DFT results

With r2SCAN+rVV10, we obtain for Fm-3m Ag(111) on I4/mmm Bi2O2Se(103) a shortest distance across of 2.33 Å and an interface dipole of 0.441 eV.

With r2SCAN+rVV10, we obtain for Fm-3m Co2FeGa (111)/P-3m1 Ge2As2Te5 (0001) (remark: this method failed a lab check: work of separation) a work of separation of 2.23 J/m².

With r2SCAN+rVV10, we obtain for Fm-3m Ag(111) on P63/mmc Na3P(10-10), fit 2 a shortest distance across of 2.72 Å and an interface dipole of 2.27 eV.

Calculations on Im-3m tantalum (110)/I4/mmm Ba3In2O6 (001) with r2SCAN+rVV10 yield a shortest distance across of 1.95 Å and an interface dipole of 2.51 eV.

Calculations on Fm-3m Ag(111) on R-3m B(01-12), fit 4 with r2SCAN+rVV10 (remark: this method failed a lab check: work of separation) yield a work of separation of 2.16 J/m².

With r2SCAN+rVV10, we obtain for MgAl2S4 on PtTe2 a binding energy of 12.6 meV/Å², a spacing of 3.77 Å and an interface dipole of -0.127 eV.

With r2SCAN+rVV10, we obtain for Pm-3n V3Sb (100)/P42/mnm tin dioxide (100) a shortest distance across of 1.79 Å and an interface dipole of -2.47 eV.

Calculations on a-HfTiO4 deposited on 4H-SiC with r2SCAN with hybrid band edges (remark: a learned potential made the glass; this method failed a lab check: barrier for electrons) yield an electron barrier of -0.00300 eV.

Calculations on a-SiO2 with an In3Sr overlayer with r2SCAN with HSE06 band edges (remark: a learned potential made the glass; doubtful) yield a hole barrier of 6.10 eV.

Calculations on R-3m diyttrium carbide (0001)/Fm-3m titanium nitride (100) with r2SCAN+rVV10 yield a work of separation of 1.98 J/m², a shortest distance across of 2.46 Å and a contact potential of 1.29 eV.

With r2SCAN+rVV10, we obtain for zirconium diselenide/WTeSe bilayer a binding energy of 15.7 meV/Å², a spacing of 3.44 Å and an interface dipole of 0.104 eV.

Calculations on R3m MoS2(0001) on F-43m GaAs(111)A, fit 3 with r2SCAN+rVV10 yield a work of separation of 0.369 J/m², a shortest distance across of 3.25 Å and an interface dipole of 0.247 eV.

With r2SCAN+rVV10, we obtain for BaO-terminated cubic perovskite-type barium zirconate (001) covered by iridium (001) (remark: this method failed a lab check: a work of adhesion's change between two substrates) a work of separation of 1.31 J/m², a work of adhesion (at most twice the metal's surface energy) of 1.31 J/m² and a contact angle of 129 degrees.

With r2SCAN+rVV10 with HSE06 band edges, we obtain for monolayer PdSe2 on Al(100) (remark: the sheet didn't stay whole; this method failed a lab check: a barrier's change between two contacts, against spectra) an electron barrier of 1.17 eV and a hole barrier of 1.07 eV.

Calculations on the Si0.25Ge0.75/germanium heterojunction (substrate: Si(001)) with HSE06+SOC yield an electron barrier from the first layer into the second of 0.118 eV, a hole barrier from the first layer into the second of -0.271 eV, a theoretical first layer's gap of 0.608 eV and a theoretical second layer's gap of 0.455 eV.

With r2SCAN+rVV10 with HSE06 band edges, we obtain for the Fm-3m yttrium nitride (100)/P63mc aluminum nitride (10-10) interface a valence offset (film less substrate) of 1.47 eV and a conduction offset (film less substrate) of -3.11 eV.

Calculations on Pa-3 SrN2O6 (100)/Pa-3 ruthenium disulfide (100) with r2SCAN+rVV10 yield a work of separation of 0.599 J/m², a shortest distance across of 2.19 Å and an interface dipole of 0.555 eV.

With r2SCAN+rVV10 with HSE06 band edges, we obtain for a Fm-3m gold (111) contact on P63/mmc manganese telluride (10-10), fit 2 (remark: this method failed a lab check: a barrier's change between two metals on one substrate) an electron barrier of 0.890 eV and a hole barrier of 0.175 eV.

Calculations on F-43m gallium arsenide (110)/Fd-3m magnesium aluminate (110) with r2SCAN+rVV10 yield a work of separation of 1.13 J/m², a shortest distance across of 1.94 Å and an interface dipole of 1.25 eV.

With r2SCAN+rVV10, we obtain for P-3m1 PdTe2(0001) on P4/mmm MnIr(110) a work of separation of 2.69 J/m², a shortest distance across of 2.52 Å and a contact potential of 0.00729 eV.

Calculations on R-3m SrSn2As2 (0001)/F-43m aluminum antimonide (111)B with r2SCAN+rVV10 (remark: this method failed a lab check: work of separation) yield a work of separation of 0.850 J/m².

Calculations on Pnma hafnium monosilicide (110)/Im-3m tungsten (110) with r2SCAN+rVV10 yield a work of separation of 4.21 J/m², a shortest distance across of 2.46 Å and a contact potential of -0.876 eV.

With r2SCAN+rVV10, we obtain for V5C2 in C2/c a work of adhesion to Mg(0001) by r2SCAN+rVV10 of 2.72 J/m² and a wetting ratio with Mg(0001) by r2SCAN+rVV10 of 1.921.

With a dielectric-dependent hybrid+SOC, we obtain for Ca0.5Pb0.5ZrO3/PbSnO3 on Ba0.5Pb0.5HfO3(001) (remark: this method failed a lab check: barrier for electrons) an electron barrier from the first layer into the second of -1.85 eV.